ωB97X-D3(BJ) gives the transition state of the gas-phase oxidative addition Ir(Me-amd)(CO)2 + HI → IrH(Me-amd)I(CO)2 (singlet path; Me-amd: N,N'-dimethylacetamidinate) an I-H distance (breaking bond) of 1.97 Å, a Mayer bond index of the breaking I···H bond of 0.45, an Ir···I separation in the nascent bond of 3.06 Å, a Mayer bond order of the forming Ir-I bond of 0.39, an Ir···H separation in the nascent bond of 1.63 Å and a Mayer bond order of the forming Ir-H bond of 0.55.